Simulation summary

Calculations on a silver substitutional on indium in bixbyite In2O3 (charge +1, spin 1/2, on the In site with 6 O at a mean 2.18 Å, about Ci symmetry, nucleus: In with 6 O at 2.13 to 2.22 Å, 3.87 Å from the atom with the most spin, mean of 2 alike) with DD-PBE0 on HSE06 geometries (remark: the sign means little, as η is near 1) yield a quadrupole coupling eQVzz/h of ¹¹⁵In of -107 MHz.